Calculated properties

Task: estimate the SevenNet-0 (machine-learned potential) result for FeAl (iron monoaluminide) (#221).
Answer: shear modulus (Hill average) 90.78 GPa, Young's modulus (Hill average) 235.0 GPa, elastic constant C11 255.0 GPa, elastic constant C12 157.8 GPa, elastic constant C44 137.7 GPa and Poisson's ratio (Hill average) 0.294
Measurements on FeAl (Pm-3m) find a Young's modulus of 259 GPa (B2).

Task: estimate the PET-OMat-S (machine-learned potential) result for NaCrTeS4 (P2/m).
Answer: lowest optical phonon at the zone centre (negative if imaginary) 81.85 cm⁻¹

Q: What does DFT (PBEsol) give for AuZr2 (#139)?
A: The mean Fermi velocity is 4.323 10⁵ m/s.

Q: What does PBE+D3(BJ) give for BGaP2 (#156) (ε_biax = -1.6% in the (0001) plane)?
A: The energy relative to the unstrained cell is 6.746 meV/atom and the mean in-plane stress, positive in tension is -4.140 GPa.

Task: estimate the RPBE result for an atomically thin sheet of ReTe2 (rhenium ditelluride).
Answer: density of states within about 0.2 eV of the Fermi level 0.658 states/eV per atom

Q: What does HSE06 hybrid DFT give for AgCl6CrCs2 (#164) (+1% axial strain in the [11-20] direction)?
A: The largest spin moment on one atom is 3.014 μB.

Task: estimate the DFT (PBE) result for NiGa2Se4 (I-42m).
Answer: net moment 0.27 μB/atom

Q: What does optB88-vdW give for HfN3Ti2 (#164) (ε_biax = +0.8% in the (11-20) plane)?
A: The density of states within about 0.2 eV of the Fermi level is 0.360 states/eV per atom.